[PET-OMAD-S (machine-learned potential)] LaBiSc2O6 (space group P3m1, trigonal), at p = 5 GPa: cell volume per atom = 12.9 Å^3/atom
[DFT (PBEsol)] TiPdSi2 (space group P21/m, monoclinic), -1.2% (100) biaxial strain: unit-cell parameter a = 4.942 Å, lattice parameter b = 3.480 Å, lattice constant c = 6.778 Å, theoretical density = 6.011 g/cm3, average nearest-neighbor distance = 2.420 Å, shortest Pd–neighbor distance in the first coordination shell = 2.402 Å
[DFT-LDA] InVGe2 (space group R3m, rhombohedral) (remark: doubtful: it includes the strain energy of another functional's geometry): formation energy = 0.28 eV/atom
[WC] MoS2, sheet: VBM depth below vacuum = 5.95 eV
[RPBE] ZrTiSi2 (space group Cmmm) (remark: doubtful): mean density of states in a window of roughly ±0.2 eV centred on EF = 0.517 states/eV per atom
[DFT (PBE)] Pb2SnTiO6 (space group P4mm, tetragonal): frequency of the lowest Γ-point optical mode (negative values denote imaginary frequencies) = 22.16 cm-1
[GW (G0W0 from PBE)] SnSSe (space group P21/m), +1.6% biaxial strain in the (100) plane: theoretical smallest direct gap = 1.397 eV
[PET-OMat-S (machine-learned potential)] ordered In0.5Ga0.5 (space group Pm-3m, cubic): cell volume per atom = 23.6 Å^3/atom